Simulation summary

compound; symmetry; case; functional; remark; result
tetragonal CoCuRu2; P4/mmm, #123; -; DFT (PBEsol); without LO-TO splitting; highest zone-center phonon 250 cm-1
tetragonal CsMgP; P4/nmm, #129; -; HSE06 hybrid DFT; -; "elastic constant C33 14.82 GPa; elastic constant C44 12.51 GPa; Poisson's ratio (Hill average) 0.159; longitudinal speed of sound in a polycrystal 3.361 km/s; transverse speed of sound in a polycrystal 2.139 km/s; elastic Debye temperature 226.5 K"
monoclinic Mo3N4Ti; P2/m, #10; +1.5% (001) biaxial strain; r2SCAN meta-GGA; -; calculated band gap 0.00 eV
orthorhombic MgO8SiZn5; Immm, #71; -; HSE06 hybrid DFT; -; "onset of strong absorption (10 per μm) 5.449 eV; reflectance at 589 nm 9.116 %; refractive index at 589 nm 1.865; extinction coefficient at 589 nm 0.000; refractive index at 193 nm 2.190; extinction coefficient at 193 nm 0.333"